Simulation summary

According to r²SCAN+rVV10, the 119Sn Mössbauer spectrum of SnNi5S2 (I4/mmm) has an isomer shift (IS) at the Sn site relative to CaSnO3 or SnO2 of 1.37 mm/s, a Sn quadrupole splitting of -0.07 mm/s, a Sn-site Vzz of 0.87 ×10²¹ V/m² and an EFG asymmetry (Sn) of 0.00.